Simulation summary

## Al in place of In close to the boundary between an amorphous Al₂O₃ film and the underlying bixbyite-structure In₂O₃(001), 1.1 Å into the bixbyite In2O3 from interface 1
HSE06 hybrid DFT results
remark: one site in one model; shallow levels aren't counted
stable charge with the Fermi level at the VBM of bixbyite In2O3: 2 e
stable charge with the Fermi level at the CBM of bixbyite In2O3: 0.00 e